Calculated properties

According to HSE06 hybrid DFT, CsMgVCl6 (C2) has a computed least direct gap of 3.01 eV.